First-principles data

β-Ga2O3 [C2/m], Be on Ga's site next to S on O's site, charge 0, spin 1/2, on the Ga site with 4 O at a mean 1.84 Å and the O site with 3 Ga at a mean 1.91 Å, about Cs symmetry, nucleus: O with 3 Ga at 1.84 to 1.95 Å, 2.89 Å from the atom with the most spin, mean of 2 alike by HSE (remark: this charge is never the stable one) -> a_iso(¹⁷O) -14.2 MHz, anisotropic ¹⁷O hyperfine coupling constant b (A∥ = a + 2b) -6.86 MHz, e²qQ/h for ¹⁷O 5.29 MHz, electric field gradient asymmetry parameter 0.43, atomic spin population (Voronoi partitioning) 0.040 electrons, local s-channel spin population (PAW-sphere projection) 0.002 electrons
indium zinc oxide (amorphous, 2 In per 1 Zn), H atom (neighbours In at 1.87 Å (which has 5 O), In at 1.94 Å (5 O); nearest O at 2.45 and 2.67 Å) at an O vacancy holding two H (charge +2; as one H on metal and a hydroxyl; the missing O was bonded to 4 In; nearest metals In at 1.9 Å, In at 2.0 Å, In at 2.4 Å, In at 2.6 Å and In at 3.3 Å) by LAK on r2SCAN geometries (remark: such values missed their lab check, which had only other elements; a learned potential made the glass; includes a lasting rearrangement of the glass) -> C_Q (e²qQ/h) of ²H 0.064 MHz, quadrupolar asymmetry parameter ηQ 0.14
InP, hydrogen–tin defect pair (H_i–Sn_In), charge 0, C3v symmetry, local vibrational mode: the 3rd highest of 4, mostly of atoms other than the defect's H, 2-fold degenerate by PBEsol at r2SCAN's lattice (remark: may lie within the host's longitudinal optical band) -> ω_harm (64-site cell, 1 k-point) 341 cm^-1
diffusion of the pair of substitutional Cl and a vacancy on Al sites along the Σ3 (112)[1-10] symmetric tilt grain boundary in CsCl-type RhAl by RPBE (remark: not checked against measurements) -> energy of the defect at the boundary minus that of the same defect in bulk RhAl -1.06 eV
oxygen vacancy close to the interface between amorphous SiO2 and (010) β-Ga2O3, 3.1 Å deep in the a-SiO2 layer measured from interface 1, bonded to 2 Si by HSE (remark: one site in one model) -> total spin magnetization in charge state +1 1 μ_B, minimum Si–Si distance across the vacancy (q = +1) 2.76 Å, peak single-atom spin from Hirshfeld population analysis, on Si, in the +1 charge state 0.34 μ_B
F-43m phase of BAs with Si-for-B substitution at 6.25% of the B positions (doping level 2.3×10²¹ cm⁻³), neutral dopants in a periodic supercell, undoped r2SCAN lattice parameters, without SOC by HSE06 on r2SCAN geometries (remark: not checked against measurements; the Fermi level is uncertain) -> height of the Fermi level above the conduction band bottom 0.460 eV
ZrO2 (polar orthorhombic, No. 29) doped with Ge and Ce on 6.25% and 6.25% of the cation sites respectively, cell and ions relaxed to zero stress, single Zr28Ge2Ce2O64 SQS cell, single-domain state, 1 along the long axis, 3 along P measured from the fluorite phase by DFT-LDA (remark: not checked against measurements) -> C11 329 GPa, C22 371 GPa, C33 372 GPa, C23 134 GPa, C13 131 GPa, C12 142 GPa
gas-phase dissociative ionization e⁻ + ScCp2(SiH3) → ScCp2⁺ + SiH3 + 2 e⁻ by r2SCAN-D4//ωB97X-D3(BJ) (remark: not checked against measurements) -> thermodynamic threshold (T = 0 K) 7.51 eV